With r2SCAN, we obtain for ErMo2Al4 in I4/mmm a resistivity × MFP, worst axis of 23.7 ×10⁻¹⁶ Ω m².

Calculations on La<sub>3</sub>Pt<sub>2</sub>Zn<sub>2</sub>Ge<sub>4</sub> in Immm with r2SCAN yield a mean interband ε″ (800–2500 nm) of 25.